First-principles data

| crystal | symmetry | case | expt. | functional | remark | surface energy per unit area [J/m2] |
|---|---|---|---|---|---|---|
| MoSiTi(10-10) surface | P-62m, no. 189 | 5.9 Å slab | - | DFT (r2SCAN) | - | 2.53 |
| potassium permanganate(001) surface | Pnma, no. 62 | 3.7 Å slab | - | LDA+U | doubtful: it includes the strain energy of another functional's geometry | 0.24 |
| AlTa3(001) surface | Cmcm, no. 63 | 9.3 Å slab | - | DFT (r2SCAN) | - | 2.43 |
| ordered Ta0.2Nb0.8Mn(101) surface | P4/mmm, no. 123 | 5.9 Å slab | - | WC | doubtful: it includes the strain energy of another functional's geometry | 3.60 |
| HfNb2Ta2(11-20) surface | R-3m, no. 166 | 11.7 Å slab | - | BEEF-vdW | doubtful: it includes the strain energy of another functional's geometry | 2.22 |
| scandium monosulfide(11-20) surface | P63/mmc, no. 194 | 7.2 Å slab | - | DFT-PBEsol | - | 1.25 |
| Mg2MnGaN4 | Pmn21 | (110) surface, 8.5 Å film | - | SCAN | doubtful: it includes the strain energy of another functional's geometry | 1.42 |
| Cu3Pd3Pt(0001) surface | R-3, no. 148 | 8.7 Å slab | - | hybrid DFT (HSE06) | doubtful: it includes the strain energy of another functional's geometry | 1.42 |
| AlLuPt(010) surface | Pnma, no. 62 | 8.7 Å slab | - | DFT (r2SCAN) | - | 1.68 |
| rhombohedral CuO2Sc(11-20) surface | - | 9.6 Å slab | - | PET-OMAD-S+D3(BJ) (machine-learned potential) | - | 1.48 |
| Ag2Pt(10-11) surface | P-3m1, no. 164 | 4.6 Å slab | - | DFT (r2SCAN) | - | 1.48 |
| MgPtCuIn | F-43m | (110) surface, 6.7 Å film | - | DFT (r2SCAN) | - | 1.06 |
| CHf5N4(100) surface | C2/m, no. 12 | 4.6 Å slab | - | hybrid DFT (HSE06) | doubtful: it includes the strain energy of another functional's geometry | 2.74 |
| Ti | R-3m | (11-20) surface, 7.2 Å film | Ti (phase not stated): mean surface energy = 1.69 J/m² (at melting point) | DFT (LDA) | doubtful: it includes the strain energy of another functional's geometry | 2.18 |
| YScAs | P4/nmm | (100) surface, 6.1 Å film | - | hybrid DFT (HSE06) | doubtful: it includes the strain energy of another functional's geometry | 1.24 |
| GeSnTe3(010) surface | Ima2, no. 46 | 12.6 Å slab | - | HSE12 | doubtful: it includes the strain energy of another functional's geometry | 0.05 |